Simulation summary

TiTaO4 (Cmmm), (010) slab, 13.5 Å thick layer | r2SCAN+rVV10 | net magnetization: 0.12 Bohr magnetons per atom
bcc Fe (Im-3m), (110) surface, 17.7 Å film | DFT-LDA | net magnetization: 2.21 Bohr magnetons per atom
GdLaPd2Sb4 (P4mm) | DFT (PBE) | net magnetization: 0.86 Bohr magnetons per atom
Co2FeSi (Fm-3m), (110) surface, 7.9 Å film | DFT (PBE) | net magnetization: 1.26 Bohr magnetons per atom
MgMnGe, (001) film, about 13 Å thick, with Al for the outermost Mg | DFT (PBE) | net magnetization: 0.73 Bohr magnetons per atom
Cu2Sb-type manganese aluminum germanide, (001) slab, 5.8 Å thick layer | DFT-LDA | net magnetization: 0.73 Bohr magnetons per atom
CoPt2Ni (Pmmm) | DFT (PBE) | net magnetization: 0.83 Bohr magnetons per atom
IrNiCu (P3m1) | SCAN | net magnetization: 0.29 Bohr magnetons per atom